{"formula": "HfNb3C4", "sg": "No. 221", "xc": "LDA", "density of states within about 0.2 eV of the Fermi level [states/eV per atom]": 0.310, "shear modulus (Hill average) [GPa]": 227.6, "Young's modulus (Hill average) [GPa]": 551.0, "elastic constant C11 [GPa]": 726.2, "elastic constant C12 [GPa]": 112.4, "elastic constant C44 [GPa]": 186.1}
{"formula": "wurtzite magnesium selenide", "sg": "No. 186", "case": "+0.75% (11-20) biaxial strain", "xc": "r2SCAN", "energy relative to the unstrained cell [meV/atom]": 0.676, "mean in-plane stress, positive in tension [GPa]": 0.554}